Simulation summary

Crystal, System, Functional, Remark, Binding energy against the free atom (positive if bound) [eV]
isolated Pd adatom on H-passivated Si(111) with one H per top-layer Si atom, including reactions with the surface, PBEsol, "the same calculation in r2SCAN+rVV10 missed its lab check; it reacts with the surface, and a lower structure may well be missing", 3.86
single Pd adatom on α-cristobalite SiO2(101) with 4.9 single silanols per nm², no chemical reaction with the support, rev-vdW-DF2, the same calculation in r2SCAN+rVV10 missed its lab check, 1.15